Calculated properties

monoclinic Cs6HI2Cl3 (#12) by r²SCAN+rVV10 -> formation energy -1.75 eV/atom
triclinic C10H9ClO3 (#2) by r²SCAN+rVV10 shifted to the HSE06 gap -> real part of the refractive index at 589 nm with the electric field 47° off the a axis 1.57, n (λ = 589 nm, E at 36° to c) 1.94, n (λ = 589 nm, E at 39° to b) 2.36
orthorhombic CaEuAuN (#63) by r2SCAN -> m(Eu) 6.52 Bohr magnetons, m(N) -0.09 Bohr magnetons
monoclinic SrIn2P2 (#11) by r²SCAN+rVV10 -> effective hole mass 8° away from the [10−1] direction 0.41 mₑ, effective hole mass 23° away from the [101] direction 1.0 mₑ, hole effective mass along b 1.1 mₑ
brownmillerite tetracalcium aluminoferrite by r²SCAN+U -> electron DOS effective mass 16 mₑ, Nc at 300 K 1.6e+21 cm^-3, E(next same-spin CB) − E(lowest CB) 0.02 eV, effective mass (holes) 0.71 mₑ, DOS effective mass m*_DOS (holes) 1.9 mₑ, effective density of states at the valence band edge at 300 K 6.8e+19 cm^-3
rhombohedral Ir3AuBi8 (#148) by r²SCAN+rVV10 -> real part of the dielectric function at 633 nm 0.60, imaginary dielectric function ε2(633 nm) 34
LiAgRhCl6 (P-31c) by r2SCAN -> nearest-neighbour Rh–Cl distance 2.34 Å, nearest-neighbour Li–Cl distance 2.49 Å, nearest-neighbour Ag–Cl distance 2.67 Å
Y3IrPdAl2Sn2 (Amm2) by r2SCAN -> Y 4d partial density of states at the Fermi level per eV per Y atom 0.53, Ir 5d partial density of states at the Fermi level per eV per Ir atom 0.26, Pd 4d partial density of states at the Fermi level per eV per Pd atom 0.19, Al 3p partial density of states at the Fermi level per eV per Al atom 0.26, Sn 5s partial density of states at the Fermi level per eV per Sn atom 0.017, Sn 5p partial density of states at the Fermi level per eV per Sn atom 0.23
monoclinic RbBeSnBr5 (#15) by r²SCAN+rVV10 -> principal component of the electric field gradient at the rubidium site 4.07 ×10²¹ V/m², asymmetry parameter of the electric field gradient at Rb 0.93, unsigned quadrupole coupling constant (QCC) of Rb 13.1 MHz, max. NQR freq. (Rb) 7.45 MHz, principal component of the electric field gradient at the beryllium site -0.041 ×10²¹ V/m², asymmetry parameter of the electric field gradient at Be 0.01
Ta4NbIr5 (P4/mmm) by r2SCAN -> average volume per atom 15.8 A^3/atom
C2H12FeN10O6 (P-1) by r²SCAN+rVV10 -> net magnetization 0.17 T, spin polarisation at the Fermi level -100 %
orthorhombic HfGeS3 (#62) by r²SCAN+rVV10 -> computed band gap 1.27 eV